Within a collision-limit estimate on CCSD(T)//PBE0-D3(BJ), the gas-phase reaction [AlH2(OH)]2 → 2 AlH2(OH) (remark: not checked against measurements) is found to have a maximum possible log10 k∞ at 200 °C, k∞ in s⁻¹ of -6.7, a maximum possible log10 k∞ at 300 °C, k∞ in s⁻¹ of -2.2 and a maximum possible log10 k∞ at 400 °C, k∞ in s⁻¹ of 0.9. The reaction Si-O + NH3 → Si-NH2 + H-O of one molecule with one Si-O bond in OSG (SiCOH) with one methyl group per three Si atoms (modeled as Si₃₀C₁₀O₅₅H₃₀) (scission of a representative 1.62 Å bond, with 4 O around the attacked silicon and 2 Si subtending 137° at the leaving oxygen) was studied in transition-state theory on r²SCAN+rVV10 (remark: not checked against measurements; the glass is a bond-switching model; no tunnelling or back reaction), where its lg A at 25 °C (prefactor A in s⁻¹, incl. ZPVE contribution) equals 12.7, its log10 of the reaction rate constant k in s⁻¹ at 400 °C, starting from the molecular precursor state beside the bond equals -2.4, its common logarithm of the rate per bond in s⁻¹ at sorption equilibrium with 1 bar of gas at 400 °C equals -7.3, its lg A at 400 °C (prefactor A in s⁻¹, incl. ZPVE contribution) equals 11.9, its log10 of the reaction rate constant k in s⁻¹ at 900 °C, starting from the molecular precursor state beside the bond equals 3.4 and its common logarithm of the rate per bond in s⁻¹ at sorption equilibrium with 1 bar of gas at 900 °C equals -2.0.